DFT results

formula, case, functional, remark, ionization potential [eV]
BiSbS3, nanosheet, DFT-PBEsol, -, 5.9
GeSb2SeTe3, "nanosheet, under an in-plane biaxial strain of -1.2%", PW91, doubtful, 4.8
aluminium nitride (AlN), nanosheet, PW91, -, 5.4
BiSbSeTe2, nanosheet, HSEsol, doubtful, 5.7
SnSSe, "sheet, +1.5% uniaxial strain in its plane, at right angles to a shortest lattice vector, other dimensions held", PBEsol+D3(BJ), doubtful, 6.5
tungsten disulphide (WS2), nanosheet, HSE06@PBE, -, 5.9
PtSSe, "nanosheet, under an in-plane biaxial strain of +2.4%", DFT-PBEsol, doubtful, 6.0
Sb4SeTe5, "sheet, +1% biaxial strain in its plane", RPBE, -, 4.7
In2GaSe2S, "sheet, -0.75% uniaxial strain along a shortest lattice vector", DFT-PBEsol, -, 6.0
Bi2Ga2As3Br3, "nanosheet, at the lattice parameters of Bi2In2As3Br3", DFT (LDA), doubtful, 5.7
GeBi2Se2Te2, nanosheet, DFT-r2SCAN, doubtful, 5.4
Sc2SeTe2, nanosheet, DFT-HSE06, -, 5.8